Calculated properties

* Ni2Al3 [P-3m1], N at a vacancy of Ni near Ni on Al's site, in place of one Al atom on the 2d site: PBEsol (remark: not checked against measurements) formation energy relative to that of interstitial N next to a vacancy of Al, vacancy on the 2d Al site -0.70 eV